DFT results

We ran r²SCAN on tetragonal Sr2Cu3AuAs4 in P-4m2 and found that its perceptual lightness L* is 67, its a* value is -3, its CIELAB b* is -2 and its metric chroma C*ab is 4. We ran r²SCAN on tetragonal LaPdCuSb2 in P4/nmm and found that its perceptual lightness L* is 77, its a* value is 2, its CIELAB b* is 0.00 and its metric chroma C*ab is 2. We ran r²SCAN on monoclinic PdAg5Au6 in C2/m and found that its perceptual lightness L* is 86, its a* value is 1, its CIELAB b* is 18 and its metric chroma C*ab is 18. When tetragonal BaCa2Ag2 in I4/mmm is calculated with r²SCAN, the perceptual lightness L* is 88, the a* value is -1, the CIELAB b* is 9 and the metric chroma C*ab is 9. When tetragonal Sc5CN4 in I4/m is calculated with r²SCAN, the perceptual lightness L* is 60, the a* value is 2, the CIELAB b* is 4 and the metric chroma C*ab is 5. We ran r²SCAN on tetragonal SrIrCuGe2 in I-4m2 and found that its perceptual lightness L* is 63, its a* value is 5, its CIELAB b* is -12 and its metric chroma C*ab is 13. When orthorhombic Ca2Ag2Ga in Immm is calculated with r²SCAN, the perceptual lightness L* is 87, the a* value is -2, the CIELAB b* is 6 and the metric chroma C*ab is 7. When cubic PdRh5Te8 in F-43m is calculated with r²SCAN, the perceptual lightness L* is 76, the a* value is -1, the CIELAB b* is 2 and the metric chroma C*ab is 2. When famatinite Cu3SbS4 in I-42m is calculated with r²SCAN, the perceptual lightness L* is 58, the a* value is 5, the CIELAB b* is -5 and the metric chroma C*ab is 7. When orthorhombic Mg6RhAu5 in Cmmm is calculated with r²SCAN, the perceptual lightness L* is 90, the a* value is 0.00, the CIELAB b* is 0.00 and the metric chroma C*ab is 0.00. We ran r²SCAN on monoclinic AgMg5Se6 in C2/m and found that its perceptual lightness L* is 43, its a* value is -1, its CIELAB b* is -9 and its metric chroma C*ab is 9. We ran r²SCAN on ZrNbB4 in Immm and found that its perceptual lightness L* is 77, its a* value is 3, its CIELAB b* is 8 and its metric chroma C*ab is 9. When triclinic Ag5Al2 in P-1 is calculated with r²SCAN, the perceptual lightness L* is 85, the a* value is 1, the CIELAB b* is 2 and the metric chroma C*ab is 2. When orthorhombic La2PdAu3 in Pmm2 is calculated with r²SCAN, the perceptual lightness L* is 68, the a* value is 9, the CIELAB b* is -5 and the metric chroma C*ab is 10. When orthorhombic ordered LaGa0.5Al0.5 in Amm2 is calculated with r²SCAN, the perceptual lightness L* is 80, the a* value is -3, the CIELAB b* is -2 and the metric chroma C*ab is 3. When monoclinic Mg2Pd2Si3 in C2/m is calculated with r²SCAN, the perceptual lightness L* is 79, the a* value is -2, the CIELAB b* is -1 and the metric chroma C*ab is 2.